DFT results

## cleavage of CH3C(CH)CH3* into CH3C(C)CH3* + H* on a D0₂₃ ZrAl3(110) slab terminated by Al
rev-vdW-DF2 results
remark: this method missed its lab check
activation barrier from the adsorbed reactant: 0.86 eV

## anatase (titania), point defect Sc(Ti), total magnetization (μB): 1 for q = 0, 0 for q = -1
r2SCAN results
remark: the same atoms are lower as another defect; from an extrapolated curve; such barriers missed their lab check, and real ones can be far lower
Marcus capture barrier (electron capture at charge 0): 0.59 eV

## Si(111) with a single bromine atom chemisorbed on each first-layer silicon atom, etch step (*Si)3SiBr + H2O(g) → (*Si)2SiBr(OH) + *SiH (H2O breaking the Si-Si back bond), 1.15 nm² surface cell
transition-state theory on rev-vdW-DF2//r2SCAN+rVV10 results
remark: r2SCAN+rVV10 missed its lab check on barriers; a higher saddle may lie on the way
log10 of the rate constant of crossing the barrier in s⁻¹ (from the adsorbed state, 25 °C): -33.6

## non-crystalline Ga2O3, O atom (bonded to 3 Ga; 3.99 Å from the defect) at an O vacancy (charge 0; the missing O was bonded to 3 Ga; nearest metals Ga at 1.4 Å, Ga at 1.7 Å, Ga at 2.3 Å, Ga at 3.0 Å and Ga at 3.6 Å)
HSE06 on r2SCAN geometries results
remark: such values missed their lab check; a learned potential made the glass
quadrupole coupling C_Q of ¹⁷O: 4.02 MHz

## zinc blende GaN with Li on 8.33% of the cation sites and Ti on 16.7% of the cation sites, stress-free, one quasi-random Ga36Ti8Li4N48 cell
r2SCAN+rVV10 results
remark: not checked against measurements
energy relative to the wurtzite phase: 60.6 meV per formula unit

## a-Si3N4 with F and NH (rearranged structure), one impact of a neutral 25 eV Cl atom, straight down the normal, aimed 1.77 Å off the H atom sitting 0.7 Å above the top and 1.30 Å off the N atom at the top, slab at 0 K, at the point of strongest force on the projectile
RPBE on r2SCAN geometries results
remark: not checked against measurements; one trajectory, not a mean; a learned potential made the glass
potential energy (relative to the slab at rest and the projectile far away): 11.01 eV

## a regular Hf atom (as a self-trapping site) near the interface of amorphous HfO2 on amorphous In3GaZn2O8, 2.4 Å into the amorphous HfO2 from interface 1, at a site bonded to 6 O, Fermi level at the VBM of amorphous In3GaZn2O8
HISS results
remark: one site in one model; not checked against measurements
formation energy from the neutral site as built (charge 0): 0.00 eV

## amorphous InGaZnO4 with 6.9 OH per nm², band of the twist of SiH2 bonded to two O (mixed with the bend of OH bonded to two Zn; one mode per cell) at the reacting site after the step O-H* + O-SiH3* → (O)2SiH2* + H2 (earlier: SiH3(NiPr2) binds at O-H and loses NiPr2 as HNiPr2), 1.2 nm² cell
r2SCAN+rVV10 results
remark: one small patch, and a learned potential made the glass; the product may have lower forms
share of the named motion in the band: 76 %